Calculated properties

RuF adsorbed on Ru(0001) precovered with 7.9 SiF per nm² (1.02 nm² cell) was studied in rev-vdW-DF2 (remark: the layer rearranges into a lower form than its reference; the search may have missed a lower arrangement of the layer), where its d_min(Ru_ads-Ru_surf) equals 2.45 Å and its Ru–F bond length in the adsorbate equals 1.89 Å.